Within r²SCAN, a neutral Cd monovacancy in Cd5ZnO6 in P31m (under cadmium-rich conditions) is found to have a defect formation enthalpy ΔHf of 5.10 eV.
Pb2MgO3 in Pnma was studied in r²SCAN, where its bulk modulus equals 27 GPa.
Within r²SCAN, the (131) facet of MnNi5 in Cmmm (remark: on (131), O next to Mn, H to Mn and Ni) is found to have a r2SCAN E_act for H2O_ads dissociation of 0.76 eV, an energy barrier for dissociating gaseous H2O on the surface (r²SCAN) of 0.20 eV and a r2SCAN transition-state energy for H2O dissociation of 0.201 eV.
Within r²SCAN, the (111) facet of Cu7Ag in Fm-3m is found to have a non-dissociative H2O adsorption energy with the r2SCAN functional of -0.32 eV.
Within r²SCAN, CaPtGa in Pnma is found to have a shear modulus of 25 GPa and an elastic modulus (E) of 70 GPa.
Within r2SCAN+rVV10, a neutral S monovacancy in AgZn2InS4 in I-4 (under sulfur-rich conditions) is found to have a defect formation enthalpy ΔHf of 2.58 eV.
Y5Sn4 in Cmce was studied in r²SCAN (remark: another defect is cheaper), where its lowest formation energy of an AB + BA antisite defect pair equals 4.39 eV.
The (001) facet of HfSiSe in P4/nmm was studied in r²SCAN, where its DFT-r2SCAN adsorption energy of atomic hydrogen equals 0.85 eV.
Within r²SCAN, Ac2S3 in Pnma is found to have an average volume per atom of 27.9 A^3/atom.
Within the study of a defect in HSE06 (with r2SCAN's lattice and size correction), La substituting for Ba in BaTi6O13 in P-1 is found to have a donor level below the CBM (HSE06) of 0.67 eV and a HSE06 trap depth of the deepest defect level, relative to the nearest band edge of 0.67 eV.
Within the study of adsorption in HSE06 (starting from r2SCAN+rVV10's structures), the (001) facet of InAsTe3 in P2_1/m is found to have a ΔE_ads(CO) at the HSE06 level of 0.00 eV.
Mn12Ge5 in R32 was studied in r²SCAN, where its density ρ equals 6.78 g/cm3, its signed distance to the hull of all other phases (positive above) equals 27 meV per atom, its crystal binding energy relative to isolated atoms equals 3.56 eV/atom and its DOS at EF equals 0.62 per eV per atom.
Within r²SCAN, Mg2Ti5C3 in R-3m is found to have a degree of elongation of the equilibrium particle shape of 1, a flatness of the minimum-surface-energy crystal shape of 1.28, a relative area of the most exposed facet family in the Wulff construction of 29.1 %, a weighted surface energy of the Wulff shape of 1.79 J m-2, an energy of formation of a 5 nm nanocrystal of -0.432 eV/atom and an equilibrium morphology sphericity of 0.91.
Rb3As in P6_3/mmc was studied in optB86b-vdW, where its E_form equals -0.34 eV/atom.
La2ZnAs4 in I-4m2 was studied in r2SCAN+rVV10, where its E_form equals -1.09 eV/atom.
Within r2SCAN+rVV10, ordered Rb0.5K0.5Te in P-62m is found to have a calculated E_gap of 0.67 eV.